Simulation summary

| crystal | space group | case | method | remark | result | experiment |
|---|---|---|---|---|---|---|
| CoCu3 | Pm-3m | (111) facet, 6.1 Å film | revPBE | - | electronic DOS in a window of about ±0.2 eV centered on the Fermi energy 0.995 states/eV per atom; electron spin polarization in an energy window around EF -67.34 %; largest single-site spin moment (m_max) 1.460 μB | - |
| ordered Sc0.5In0.5N | R-3m | - | HSE06 hybrid DFT | - | computed electronic band gap 3.06 eV | - |
| C3NbTa2 | I4/mmm | (001) facet, 6.7 Å film | DFT (PBEsol) | - | surface formation energy 1.75 J/m^2 | - |
| K2NbO6Ta | P4/mmm | neutral O_i, 30-atom cell, from the pure elements | DFT (PBE) | doubtful: it includes the strain energy of another functional's geometry | defect formation energy 4.77 eV | - |
| 2H-aluminum monophosphide | - | (10-10) facet, 6.7 Å film | PET-MAD-S 1.6 (machine-learned potential) | - | surface formation energy 0.86 J/m^2 | - |
| La2YLuO6 | P3m1 | (11-20) surface, 7.6 Å film | DFT (PBE) | - | ionization energy 4.16 eV | - |
| beta-trisilicon tetranitride | - | (0001) facet, 7.3 Å film | PET-OMAD-S+D3(BJ) (machine-learned potential) | - | surface formation energy 3.21 J/m^2 | Si3N4 (phase not stated): mean surface energy 1.8 J/m² (clean powder) |
| C3Hf2NTi2 | R-3m | - | DFT-LDA | - | electronic DOS in a window of about ±0.2 eV centered on the Fermi energy 0.237 states/eV per atom | - |
| MoN2Ti | P3m1 | neutral Va_Mo (site 1 of 2), 32-atom cell | DFT (PBE) | - | electronic DOS in a window of about ±0.4 eV centered on the Fermi energy 0.462 states/eV per atom | - |
| HfSiO4 (hafnium(IV) silicate) | Pmn21 | (100) facet, 8.9 Å film | HSE06@PBE | - | electron affinity χ 2.13 eV | - |
| TiAl2 | I41/amd | (001) surface, 12.1 Å film | EAM (force field) | - | surface formation energy 1.09 J/m^2 | - |
| Hg3Se2Te | Imm2 | - | SevenNet-l3i5 (machine-learned potential) | - | volume per atom 32.9 Å^3/atom | - |
| corundum-type diindium trisulfide | - | - | DFT-LDA | - | formation energy per atom -0.68 eV per atom | In2S3 (I41/amd): formation enthalpy -356 kJ/mol |
| ordered Si0.5Ge0.5C | Cm | - | DFT (PBEsol) | - | volume per atom 11.1 Å^3/atom | - |
| AsIn3P2 | Imm2 | (100) facet, 4.2 Å film | r²SCAN+D4 | doubtful: it includes the strain energy of another functional's geometry | surface formation energy 0.63 J/m^2 | - |
| AlAs2In2Sb | Imm2 | (100) facet, 4.4 Å film | SCAN | doubtful: it includes the strain energy of another functional's geometry | surface formation energy 0.48 J/m^2 | - |